DFT results

When C20H18 (C2) (+3.6% biaxial strain in the (001) plane, other dimensions held) is calculated with r2SCAN+D3(BJ), the hole conductivity effective mass (directional harmonic mean) is 3.525 m0, the energy relative to the unstrained structure is 1.266 meV/atom and the average in-plane stress (tensile positive) is 0.563 GPa.
We ran r2SCAN+SOC on ZrRhGa (P6₃/mmc) and found that its density of states within about 0.2 eV of the Fermi energy is 0.643 states/eV per atom and its energy per atom referenced to the P6̄2m structure is 75.60 meV/atom.
When Ti₄NiRh (P4/mmm) (-1% biaxial strain parallel to (001)) is calculated with r²SCAN, the energy relative to the unstrained structure is 2.678 meV/atom and the average in-plane stress (tensile positive) is -2.489 GPa.
When Co₁₂Ag₃Pd (P6̄m2) (using the Co₁₂Cu₃Pd cell parameters) is calculated with TASK, the density of states within about 0.4 eV of the Fermi energy is 0.721 states/eV per atom, the spin polarisation near the Fermi level is -70.32 % and the highest spin moment of any atom is 1.819 Bohr magnetons.